Simulation summary

crystal; case; theory; remark; N_contacts/A for Hf(film)–Ti(electrode) [per nm²]; minimum d(Hf–Ti) across the interface (film Hf, electrode Ti) [Å]; average Hf(film)–Ti(electrode) contact distance [Å]
shorted FeCAP made of (001)-oriented Pca21 Hf0.5Zr0.5O2 and (111)-oriented, titanium-terminated TiN electrodes; 8 cation planes thick, ordered alloy, rock-salt TiN strained to fit the film, abrupt single-domain model, polarization counted from cubic fluorite, at the interface that the polarization points away from; r2SCAN+rVV10; "not checked against measurements; the film became distorted at an interface"; 12.6; 2.91; 3.39